formula, case, method, vertical displacement of TiO2 at 8.41 fs [Å], vertical displacement of TiO2 at 17.26 fs [Å], vertical displacement of TiO2 at 28.59 fs [Å], vertical displacement of TiO2 at 40.54 fs [Å], vertical displacement of TiO2 at 56.41 fs [Å], vertical displacement of TiO2 at 73.26 fs [Å]
"initially bare TiN(100), then modified (added O: 5.6 per nm²)", "recoil ejection of TiO2 from the surface, kick along the outward normal to the group TiO2 as a whole with ligands that it shared with its neighbours, which has 2 Ti-N and 2 O-Ti bonds to the surface and whose Ti lies 1.04 Å below the highest atom, 0.71 nm² cell at 0 K, one trajectory after a recoil of 16.89 eV", r2SCAN molecular dynamics, 0.520, 1.01, 1.54, 2.01, 2.55, 3.04